Simulation summary

Calculations on CoWO3(SeO4) (P21) with r2SCAN+U+rVV10 yield a maximum atomic magnetic moment μ_max of 2.54 Bohr magnetons, a magnetic polarization J of 0.00 T and an energy gain of the FM state over the most stable alternative spin configuration of -14 meV per magnetic atom.
With DFT (r2SCAN), we obtain for BaV₃Rh₅ (P2₁/m, no. 11) (remark: the magnetic order is undecided) a maximum atomic magnetic moment μ_max of 1.00 Bohr magnetons, a magnetic polarization J of 0.12 T, a Fermi-level spin polarization magnitude of 19 % and an energy gain of the FM state over the most stable alternative spin configuration of 2 meV per magnetic atom.
Calculations on Mn₂CoNiAs₂ (R3m, no. 160) with DFT (r2SCAN) yield a maximum atomic magnetic moment μ_max of 3.67 Bohr magnetons, a magnetic polarization J of 0.95 T, a Fermi-level spin polarization magnitude of 84 % and an energy gain of the FM state over the most stable alternative spin configuration of 62 meV per magnetic atom.
With r2SCAN+U, we obtain for Li₂Ni₅MnO₈ (P4₂/mmc, no. 131) a maximum atomic magnetic moment μ_max of 2.70 Bohr magnetons, a magnetic polarization J of 0.00 T and an energy gain of the FM state over the most stable alternative spin configuration of -93 meV per magnetic atom.
With r2SCAN+U, we obtain for KFe₂(HSeO₃)(SeO₃)₃ (P2, no. 3) a maximum atomic magnetic moment μ_max of 3.99 Bohr magnetons, a magnetic polarization J of 0.00 T and an energy gain of the FM state over the most stable alternative spin configuration of -13 meV per magnetic atom.
With DFT (r2SCAN), we obtain for Fe₉P (P6₃/mmc, no. 194) a maximum atomic magnetic moment μ_max of 2.85 Bohr magnetons, a magnetic polarization J of 2.29 T, a Fermi-level spin polarization magnitude of 20 % and an energy gain of the FM state over the most stable alternative spin configuration of 27 meV per magnetic atom.
Calculations on NiFe₂SiO₆ (P2/c, no. 13) with r2SCAN+U yield a maximum atomic magnetic moment μ_max of 3.95 Bohr magnetons, a magnetic polarization J of 0.22 T and an energy gain of the FM state over the most stable alternative spin configuration of -149 meV per magnetic atom.
With r2SCAN+D4, we obtain for vanadium diselenide (Pa3̄, no. 205) a maximum atomic magnetic moment μ_max of 2.41 Bohr magnetons, a magnetic polarization J of 0.58 T and an energy gain of the FM state over the most stable alternative spin configuration of 16 meV per magnetic atom.
With r2SCAN+rVV10, we obtain for Cu2ZrO4 (I41/a) a maximum atomic magnetic moment μ_max of 0.61 Bohr magnetons, a magnetic polarization J of 0.00 T and an energy gain of the FM state over the most stable alternative spin configuration of -4 meV per magnetic atom.
Calculations on NbV₄Ga₃ (Cmmm, no. 65) with DFT (r2SCAN) yield a maximum atomic magnetic moment μ_max of 1.17 Bohr magnetons, a magnetic polarization J of 0.00 T, a Fermi-level spin polarization magnitude of 0.00 % and an energy gain of the FM state over the most stable alternative spin configuration of -12.1 meV per magnetic atom.
Calculations on Tc(NH₃)₂O(OH)₂ (C2, no. 5) with r2SCAN+rVV10 yield a maximum atomic magnetic moment μ_max of 1.34 Bohr magnetons, a magnetic polarization J of 0.00 T and an energy gain of the FM state over the most stable alternative spin configuration of -347 meV per magnetic atom.
With DFT (r2SCAN), we obtain for V₂PdAu₂ (C2/m, no. 12) a maximum atomic magnetic moment μ_max of 1.95 Bohr magnetons, a magnetic polarization J of 0.00 T, a Fermi-level spin polarization magnitude of 0.00 % and an energy gain of the FM state over the most stable alternative spin configuration of -174 meV per magnetic atom.
With DFT (r2SCAN), we obtain for Li₂SrCr₂Se₅ (P1, no. 1) (remark: the magnetic order is undecided) a maximum atomic magnetic moment μ_max of 2.95 Bohr magnetons, a magnetic polarization J of 0.32 T and an energy gain of the FM state over the most stable alternative spin configuration of 0.0 meV per magnetic atom.
Calculations on Co5Pd3 (P4/mmm) with DFT (r2SCAN) (remark: the magnetic order is undecided) yield a maximum atomic magnetic moment μ_max of 2.14 Bohr magnetons, a magnetic polarization J of 1.24 T and an energy gain of the FM state over the most stable alternative spin configuration of 4 meV per magnetic atom.
Calculations on Mn₂VGe (Fm3̄m, no. 225) with DFT (r2SCAN) yield a maximum atomic magnetic moment μ_max of 3.48 Bohr magnetons, a magnetic polarization J of 1.03 T and a Fermi-level spin polarization magnitude of 46 %.
With DFT (r2SCAN), we obtain for Sn₂C (Pmma, no. 51) (remark: the magnetic order is undecided) a maximum atomic magnetic moment μ_max of 0.11 Bohr magnetons, a magnetic polarization J of 0.01 T and a Fermi-level spin polarization magnitude of 15 %.
With r2SCAN+U, we obtain for CuFeSc₂O₅ (R3m, no. 160) a maximum atomic magnetic moment μ_max of 3.78 Bohr magnetons, a magnetic polarization J of 0.00 T and an energy gain of the FM state over the most stable alternative spin configuration of -240 meV per magnetic atom.
Calculations on Nb₅Co₄Ge (Imma, no. 74) with DFT (r2SCAN) yield a maximum atomic magnetic moment μ_max of 1.69 Bohr magnetons, a magnetic polarization J of 0.23 T, a Fermi-level spin polarization magnitude of 2 % and an energy gain of the FM state over the most stable alternative spin configuration of -7 meV per magnetic atom.
Calculations on MnAl₂O₅ (Cmcm, no. 63) with hybrid DFT (HSE06) yield a maximum atomic magnetic moment μ_max of 2.51 Bohr magnetons, a magnetic polarization J of 0.00 T and an energy gain of the FM state over the most stable alternative spin configuration of -2 meV per magnetic atom.
Calculations on Mg₃NiO₄ (Pm3̄m, no. 221) with DFT (r2SCAN) yield a maximum atomic magnetic moment μ_max of 1.55 Bohr magnetons, a magnetic polarization J of 0.00 T and an energy gain of the FM state over the most stable alternative spin configuration of -211.5 meV per magnetic atom.
Calculations on Ca4V3O7 (R-3m) with r2SCAN+U yield a maximum atomic magnetic moment μ_max of 2.22 Bohr magnetons, a magnetic polarization J of 0.00 T and an energy gain of the FM state over the most stable alternative spin configuration of -112 meV per magnetic atom.
Calculations on MnAu2Sn3 (R3m) with DFT (r2SCAN) yield a maximum atomic magnetic moment μ_max of 4.33 Bohr magnetons, a magnetic polarization J of 0.36 T, a Fermi-level spin polarization magnitude of 3 % and an energy gain of the FM state over the most stable alternative spin configuration of 14 meV per magnetic atom.
With r2SCAN+U+rVV10, we obtain for AgFe(SeO₃)₂ (R3̄, no. 148) a maximum atomic magnetic moment μ_max of 4.02 Bohr magnetons, a magnetic polarization J of 0.00 T and an energy gain of the FM state over the most stable alternative spin configuration of -17.3 meV per magnetic atom.
With r2SCAN+U+rVV10, we obtain for Y2CoSnO6 (Ibca) a maximum atomic magnetic moment μ_max of 2.62 Bohr magnetons, a magnetic polarization J of 0.00 T and an energy gain of the FM state over the most stable alternative spin configuration of -2 meV per magnetic atom.